DFT results

Task: estimate the HSE result for TiWN₂ (titanium tungsten nitride) (#141) (remark: doubtful: it includes the strain energy of another functional's geometry).
Answer: heat of formation -0.8 eV/atom

Q: What does PET-OMat-S (machine-learned potential) give for Ga3AlP2N2 (Pmm2)?
A: The heat of formation is -0.4 eV/atom.

Q: What does vdW-DF give for ordered NaSn₀.₅Ge₀.₅Cl₃ (#146)?
A: The heat of formation is -1.6 eV/atom.

Task: estimate the PET-OMat-S (machine-learned potential) result for TiGaSb (P4/nmm).
Answer: heat of formation -0.3 eV/atom

Q: What does HSE give for the Hf-W-Pd compound Hf₂WPd (#123)?
A: The heat of formation is -0.4 eV/atom.

Task: estimate the WC result for Ti₂Nb₂VN₅ (titanium niobium vanadium nitride) (#156) (remark: doubtful: it includes the strain energy of another functional's geometry).
Answer: heat of formation -1.4 eV/atom

Task: estimate the r²SCAN result for hexagonal Gd₂O₃ (#164).
Answer: heat of formation -3.7 eV/atom
When Gd2O3 (Ia-3) is measured, the formation enthalpy is -1819.6 kJ/mol (298.15 K).

Q: What does HSE give for ZnGa₂SiP₄ (#121)?
A: The heat of formation is -0.5 eV/atom.